Within r²SCAN+rVV10, an I atom (bonded to Al of the surface; one of 2 alike) of reacted SiH2I2 (split into SiH (on O), H (on Al) and 2 × I (on Al)) on bare, unpassivated (0001) surface of the α polymorph of Al<sub>2</sub>O<sub>3</sub> (adsorption density 0.73 nm⁻²) (remark: other products may be lower) is found to have an I–Al bond length to the surface of 2.50 Å and a z − z(top heavy atom of the adsorbate-free surface) of 3.1 Å.